Simulation summary

KCuIn2Se4 (#63) by r2SCAN+rVV10 => E_f -0.71 eV per atom
AlB2-type tantalum diboride (#191), Ge in dilute solid solution by r²SCAN => E_sol(Ge) 3.67 eV, enthalpy of solution of Ge at saturation 3.67 eV, change in supercell volume due to one Ge atom 3.3 Å^3